interstitially dissolved N at the (112)[1$\bar{1}$0] symmetric tilt boundary in θ-CuAl$_2$, one solute atom per 0.83 nm² | RPBE (remark: not checked against measurements; the fracture surfaces are metastable) | free-surface minus interface segregation energy per solute atom (Rice-Wang, negative = embrittling), with the most stable site on either fracture surface -0.13 eV
S substituting for Rh at the coincidence interface of RhAl(110) with O-terminated α-quartz SiO2(0001), one solute atom per 1.25 nm², matched at 10:6 surface cells, rotated by 0°, SiO2 strained by 0.9% and -1.1% | RPBE (remark: the same calculation in r2SCAN missed its lab check; an idealized interface, with no sites tried inside the SiO2; the partner has distorted; the fracture surfaces are metastable; the conductor would break within itself first; the bare oxygen-rich face may have a lower form) | Rice-Wang strengthening energy per solute atom (positive = strengthening, negative = embrittling), solute remaining on the RhAl surface -0.68 eV
In impurity in the Σ17 (410)/[001] symmetrical tilt grain boundary of fcc Cu, one solute atom per 0.79 nm² | RPBE (remark: only its sign in r2SCAN was checked against measurements) | free-surface minus interface segregation energy per solute atom (Rice-Wang, negative = embrittling), with the most stable site on either fracture surface -0.15 eV
Si at the coincidence interface of Rh(111) with bcc Ta(110), one solute atom per 0.75 nm², matched at 6:5 surface cells, rotated by 19.5°, Ta strained by -0.4% and -2.4% | PBEsol (remark: the same calculation in r2SCAN missed its lab check; an idealized interface, with no sites tried inside the Ta; the conductor would break within itself first) | Δ(2γ_int) per solute atom in the Rice-Wang model, solute on the Rh fracture surface (negative = embrittling) -0.47 eV
P segregant at the Ti-terminated Ir(111)/TiN(111) coincidence interface, one solute atom per 1.02 nm², matched at 16:13 surface cells, rotated by 13.9°, TiN strained by 0.8% and 0.8% | RPBE (remark: the same calculation in r2SCAN missed its lab check; an idealized interface, with no sites tried inside the TiN; the conductor would break within itself first) | Δ(2γ_int) per solute atom in the Rice-Wang model, solute on the Ir fracture surface (negative = embrittling) -2.33 eV
interstitial H at the Al$_3$Sc(111)/Ru(0001) coincidence interface, one solute atom per 0.87 nm², matched at 3:13 surface cells, rotated by 16.1°, Ru strained by 2.7% and 2.7% | PBEsol (remark: the same calculation in r2SCAN missed its lab check; an idealized interface, with no sites tried inside the Ru; the conductor would break within itself first) | Rice-Wang strengthening energy per solute atom (positive = strengthening, negative = embrittling), solute remaining on the Al$_3$Sc surface -0.47 eV
Sn impurity at the (10$\bar{1}$1) symmetric tilt boundary with [1$\bar{2}$10] tilt axis in hexagonal close-packed Ru, one solute atom per 0.66 nm² | RPBE (remark: only its sign in r2SCAN was checked against measurements) | change in Griffith work of interfacial separation per solute atom (Rice-Wang, negative if embrittling), solute kept at the site where cleavage finds it -1.90 eV
interstitial F at the coincidence interface of C54 TiSi2(001) with Ta-terminated WC-type TaN(0001), one solute atom per 1.38 nm², matched at 7:19 surface cells, rotated by 4.2°, TaN strained by -1.2% and -1.8%, with a the shortest axis and c the longest | PBEsol (remark: the same calculation in r2SCAN missed its lab check; an idealized interface, with no sites tried inside the TaN; the conductor would break within itself first) | Rice-Wang strengthening energy per solute atom (positive = strengthening, negative = embrittling), solute remaining on the TiSi$_2$ surface -2.43 eV
silicon segregated at the Mo(110)∥N-terminated wz-AlN(000$\bar{1}$) coincidence interface, one solute atom per 0.84 nm², matched at 6:5 surface cells, rotated by 19.5°, AlN strained by 1.4% and -0.6% | r2SCAN (remark: this method missed its lab check; an idealized interface, with no sites tried inside the AlN; includes a transfer of charge that parted faces wouldn't have) | Rice-Wang strengthening energy per solute atom (positive = strengthening, negative = embrittling), solute remaining on the AlN surface -2.78 eV | ΔW$_{sep}$ (solute on the AlN fracture surface) -0.53 J m⁻²
interstitial H at the (111) twin boundary in MnP-type NiSi, one solute atom per 1.14 nm² | r2SCAN (remark: not checked against measurements; the cut leaves faces that lie above the crystal's plain ones) | free-surface minus interface segregation energy per solute atom (Rice-Wang, negative = embrittling), with the most stable site on either fracture surface -0.98 eV | change in work of separation per unit area (solute at its most stable site on either fracture surface) -0.14 J m⁻² | solute segregation energy to the free surface of NiSi, interstitial bulk reference, most favourable site on either fracture surface (negative favours segregation) -1.79 eV
interstitial C at the Si-terminated CoSi$_2$(111)/N-terminated WC-type TaN(0001) coincidence interface, one solute atom per 0.86 nm², matched at 7:12 surface cells, rotated by 10.9°, TaN strained by -2.2% and -2.2% | r2SCAN (remark: this method missed its lab check; an idealized interface, with no sites tried inside the TaN; a lower structure may exist; the clean interface may be only metastable; a lower, rearranged form isn't counted; the conductor would break within itself first; the fracture surfaces are metastable) | Rice-Wang strengthening energy per solute atom (positive = strengthening, negative = embrittling), solute remaining on the TaN surface 0.77 eV | ΔW$_{sep}$ (solute on the TaN fracture surface) 0.14 J m⁻²
interstitial N at the coincidence interface of tetragonal WSi2(110) with Ta-terminated WC-type TaN(0001), one solute atom per 0.71 nm², matched at 4:9 surface cells, rotated by 0.2°, TaN strained by 3.1% and 2.3% | PBEsol (remark: the same calculation in r2SCAN missed its lab check; an idealized interface, with no sites tried inside the TaN; the conductor would break within itself first) | Rice-Wang strengthening energy per solute atom (positive = strengthening, negative = embrittling), solute remaining on the WSi$_2$ surface 0.00 eV